First-principles data

r²SCAN predicts that interstitial Cu at the In core of the 90° Shockley partial in InP in F-43m (Burgers vector 1/6⟨112⟩, line along ⟨110⟩, glide plane (111), core structure: glide set, with the double-period reconstruction, one defect per 16.7 Å of line) has a d_min(Cu–X) in bulk, X = any neighboring atom, charge state +1 of 2.38 angstrom and a Löwdin charge of Cu in the bulk, charge state +1 of 0.81 e.
rev-vdW-DF2 gives the dissociation of adsorbed CH3CH2I into C2H5* and I* on Ru(0001) bearing 1.3 hexafluoroacetylacetonate per nm² (1.59 nm² cell, hfac: hexafluoroacetylacetonate) (remark: this method missed its lab check on clean surfaces' barriers; the clean surface's cell may differ in width; further bonds break past the saddle) a change in transition-state energy from the clean surface, with both energies relative to the gas of -0.16 eV.
HSE06 on r²SCAN geometries gives a Zn atom (bonded to 4 O; 2.72 Å from the defect) at interstitial H (charge +1; as a hydroxyl; nearest metals Ga at 2.4 Å, Ga at 2.5 Å, Zn at 2.6 Å, Zn at 2.7 Å and Ga at 2.9 Å) in amorphous In-Ga-Zn oxide (In:Ga:Zn = 1:3:6) (remark: such values missed their lab check; a learned potential made the glass) a C_Q (e²qQ/h) of ⁶⁷Zn of -14.8 MHz.
optB88-vdW on rev-vdW-DF2 geometries predicts that an ordered monolayer of the sulfonic acid C10H5F17O3S (R-SO3H → RSO3* + ½ H2, R = 1H,1H,2H,2H-perfluorodecyl) on unmodified silver (111) (2.78 molecules per nm², 1 per cell) (remark: this kind of calculation missed its lab check; such changes were mostly too negative; noisy by about 0.05 eV) has a coating-induced work function change of 0.95 eV.